Computed values

LuWO$_{5}$ [C2/c]; r2SCAN+U; bulk elastic modulus: 23 GPa
La$_{3}$Rh$_{2}$O$_{7}$ [Cmc2$_{1}$]; r²SCAN; formation energy: -2.58 eV atom⁻¹
CaMg$_{2}$AsP [P3m1]; HSE; calculated E$_{g}$ (direct): 2.82 eV
Na$_{3}$Y$_{4}$AgSe$_{4}$S$_{4}$ [Cm]; r²SCAN; volume: 23.9 A^3/atom
Ba2Y3Te6 [C2/m]; r2SCAN+rVV10; G-modulus: 22 GPa; Young's modulus of elasticity: 55 GPa
BaAc5Sb2Te3S [P4/mmm]; r2SCAN+rVV10; volume: 36.9 A^3/atom
cesium stannate (Cs$_{2}$SnO$_{3}$) [Cmcm]; HSE; calculated E$_{g}$ (direct): 4.19 eV; calculated electronic band gap E$_{g}$ with SOC included: 4.18 eV
Hg$_{2}$ZnSe$_{3}$ [Cc]; r2SCAN+rVV10; net spin moment: 0.00 μB per atom
Hf$_{6}$Zr$_{10}$Al$_{4}$C$_{13}$S$_{7}$ [P3m1]; r²SCAN; net spin moment: 0.00 μB per atom
La$_{12}$AgCu$_{11}$O$_{36}$ [P$\bar{1}$]; HSE (remark: the magnetic order is undecided); net spin moment: 0.00 μB per atom
KY$_{2}$Zr$_{3}$N$_{6}$ [P$\bar{3}$m1]; r2SCAN+rVV10; mass density: 5.74 g/cm^3; signed distance to the hull of all other phases (positive above): -9 meV per atom; cohesive energy per atom: 6.53 eV atom⁻¹; total DOS at the Fermi energy: 0.08 per eV per atom
Ti8CdB14Sb [P3m1]; r²SCAN; volume: 10.0 A^3/atom